First-principles data

We ran r2SCAN meta-GGA on Sn4PbS2Se3 (space group Imm2) and found that its maximum zone-centre phonon frequency ω_max of the modelled cell is 206.6 cm-1.
We ran HSE06 hybrid DFT on ordered Sr1.75Ca0.25As (space group C2/m) and found that its maximum zone-centre phonon frequency ω_max of the modelled cell is 216.0 cm-1 and its energy relative to the composition-weighted average of Sr2As and Ca2As in their I4/mmm forms is -11.45 meV/atom.
We ran r2SCAN meta-GGA on CsBr (space group P63/mmc) and found that its maximum zone-centre phonon frequency ω_max of the modelled cell is 86.08 cm-1.
When CaMnSiCO6 (space group R3) is calculated with HSE06 hybrid DFT, the maximum zone-centre phonon frequency ω_max of the modelled cell is 1416 cm-1, the maximum site-projected spin moment is 4.452 μB and the energy relative to the composition-weighted average of CaMnC2O6 and CaMnSi2O6 in their R-3 forms is 32.96 meV/atom.